Simulation summary

With LAK on r2SCAN geometries, we obtain for a Zn atom (bonded to 4 O at 1.98 to 2.01 Å) in amorphous In-Ga-Zn oxide (In:Ga:Zn = 1:3:6) (defect-free, quenched sample 6) (remark: such values missed their lab check; a learned potential made the glass) a quadrupole coupling C_Q of ⁶⁷Zn of 35.3 MHz.
With LAK on r2SCAN geometries, we obtain for a Zn atom (neighbours O at 1.89, 1.97, 2.01 and 2.02 Å; nearest metal Zn at 2.80 Å; 3.1 Å from the defect) at interstitial H (charge +1; as a hydroxyl; nearest metals Ga at 2.4 Å, Zn at 2.4 Å, Zn at 2.5 Å, Zn at 2.9 Å and Zn at 3.0 Å) in amorphous gallium zinc oxide with an atomic Ga:Zn ratio of 1:2 (remark: such values missed their lab check; a learned potential made the glass; includes a lasting rearrangement of the glass) a quadrupole coupling C_Q of ⁶⁷Zn of -21.8 MHz and a field-gradient asymmetry η of 0.87.
Calculations on a Zn atom (bonded to 4 O at 1.97 to 2.07 Å) in amorphous phase of In-Ga-Zn-O with 1:4:1 cation stoichiometry (pristine, quenched model 3) with LAK on r2SCAN geometries (remark: such values missed their lab check; a learned potential made the glass) yield a quadrupole coupling C_Q of ⁶⁷Zn of -11.1 MHz.
With LAK on r2SCAN geometries, we obtain for a Zn atom (bonded to 3 O; to 4 O without the defect; 2.71 Å from the defect) at interstitial H (charge +1; as a hydroxyl; nearest metals Zn at 2.5 Å, Zn at 2.6 Å, Zn at 2.6 Å, Zn at 2.7 Å and Zn at 2.7 Å) in amorphous Ga-Zn oxide (Ga:Zn = 1:5) (remark: such values missed their lab check; a learned potential made the glass; includes a lasting rearrangement of the glass) a quadrupole coupling C_Q of ⁶⁷Zn of 50.1 MHz.
Calculations on a Zn atom (bonded to 5 O; 2.01 Å from the defect) at an O vacancy (charge +2; the missing O was bonded to 2 Ga and 1 Zn; nearest metals Zn at 2.0 Å, Ga at 2.2 Å, Ga at 2.9 Å, Zn at 3.3 Å and Ga at 3.5 Å) in amorphous gallium zinc oxide with an atomic Ga:Zn ratio of 1:1 with r²SCAN (remark: such values missed their lab check; a learned potential made the glass) yield a quadrupole coupling C_Q of ⁶⁷Zn of -15.5 MHz and a field-gradient asymmetry η of 0.63.
Calculations on a Zn atom (bonded to 4 O; 2.91 Å from the defect) at an O vacancy with one H 3.6 Å away (charge -1; as H on metal; the missing O was bonded to 1 Ga and 3 Zn; the metals nearest to the vacant site are Zn at 1.2 Å, Ga at 1.6 Å, Zn at 2.4 Å, Ga at 3.0 Å and Ga at 3.5 Å) in amorphous phase of In-Ga-Zn-O with 1:3:2 cation stoichiometry with HSE06 on r2SCAN geometries (remark: such values missed their lab check; a learned potential made the glass; metals trap two of the electrons, and in HSE06 such forms are almost never as stable as charge +1) yield a quadrupole coupling C_Q of ⁶⁷Zn of 48.2 MHz.
With r²SCAN, we obtain for a Zn atom (bonded to 3 O; to 4 O without the defect; 2.61 Å from the defect) at an O vacancy holding one H (charge +1; as H on metal; the missing O was bonded to 3 In and 1 Zn; nearest metals In at 2.0 Å, In at 2.3 Å, Zn at 2.6 Å, In at 2.7 Å and In at 3.6 Å) in amorphous In-Zn oxide (In:Zn = 1:3) (remark: such values missed their lab check; a learned potential made the glass) a quadrupole coupling C_Q of ⁶⁷Zn of 37.7 MHz and a field-gradient asymmetry η of 0.77.
Calculations on a Zn atom (bonded to 4 O; 3.56 Å from the defect) at an O vacancy holding two H (charge 0; as two H on metals; the missing O was bonded to 2 Ga and 1 Zn; nearest metals Ga at 1.7 Å, Ga at 1.9 Å, Zn at 2.0 Å, Zn at 3.0 Å and Ga at 3.1 Å) in amorphous gallium zinc oxide with an atomic Ga:Zn ratio of 2:1 with r²SCAN (remark: such values missed their lab check; a learned potential made the glass) yield a quadrupole coupling C_Q of ⁶⁷Zn of -22.9 MHz and a field-gradient asymmetry η of 0.46.
Calculations on a Zn atom (bonded to 4 O; to 3 O without the defect; 3.90 Å from the defect) at an O vacancy holding one H (charge +1; as H on metal; the missing O was bonded to 1 In and 3 Zn; nearest metals In at 2.0 Å, Zn at 2.1 Å, Zn at 2.3 Å, Zn at 3.1 Å and Zn at 3.2 Å) in amorphous indium zinc oxide with an atomic In:Zn ratio of 1:5 with HSE06 on r2SCAN geometries (remark: such values missed their lab check; a learned potential made the glass) yield a quadrupole coupling C_Q of ⁶⁷Zn of 32.4 MHz.
With r2SCAN with semicore states, we obtain for a Zn atom (bonded to 4 O at 1.96 to 2.12 Å) in amorphous phase of In-Ga-Zn-O with 3:1:1 cation stoichiometry (pristine, quenched model 8) (remark: such values missed their lab check; a learned potential made the glass; the sign means little, as η is near 1) a quadrupole coupling C_Q of ⁶⁷Zn of 17.8 MHz.
With HSE06 on r2SCAN geometries, we obtain for a Zn atom (with a share of the trapped electrons; neighbours O at 1.94, 1.95 and 2.00 Å; nearest metal In at 2.61 Å; 3.31 Å from the defect) at interstitial H (charge -1; as a hydroxyl; nearest metals In at 2.5 Å, In at 2.6 Å, In at 2.8 Å, In at 2.9 Å and In at 3.3 Å) in amorphous indium zinc oxide with an atomic In:Zn ratio of 1:2 (remark: such values missed their lab check; a learned potential made the glass; metals trap two of the electrons, and in HSE06 such forms are almost never as stable as charge +1; includes a lasting rearrangement of the glass) a quadrupole coupling C_Q of ⁶⁷Zn of 11.5 MHz and a field-gradient asymmetry η of 0.41.
Calculations on a Zn atom (bonded to 4 O; 3.78 Å from the defect) (the lower in coupling of 2 such) at an O vacancy (charge +2; the missing O was bonded to 3 In; nearest metals In at 2.0 Å, In at 2.3 Å, Zn at 3.3 Å, In at 3.3 Å and In at 3.6 Å) in amorphous indium zinc oxide with an atomic In:Zn ratio of 2:1 with LAK on r2SCAN geometries (remark: such values missed their lab check; a learned potential made the glass; the structure isn't a minimum in HSE06; includes a lasting rearrangement of the glass) yield a quadrupole coupling C_Q of ⁶⁷Zn of -25.4 MHz.